DFT results

According to PBEsol ΔSCF on HSE06 geometries, a Si atom (bonded to 1 H at 1.45 Å and 3 O at 1.63 to 1.64 Å; bonded to the added H; 0.2 Å into the amorphous SiO2 from the interface) at interstitial H (charge -1; 0.4 Å into the amorphous SiO2 from the interface) in a stack of amorphous SiO2 with an amorphous HfO2 overlayer (remark: atoms' shifts narrowly missed their lab check; one small model of the interface; includes a wider rearrangement of the stack; the frozen core made Si's shifts 12% too large in test molecules) has a Si 2p core-electron binding energy shift (ΔCEBE), zeroed at the interior average of the amorphous SiO2 film without the defect of -1.17 eV, a Si 2p core-level shift in the initial-state approximation, relative to the average for atoms inside the amorphous SiO2 in the absence of the defect of -0.74 eV and a core-hole relaxation contribution to the Si 2p chemical shift vs. the defect-free a-SiO2 interior average of -0.43 eV.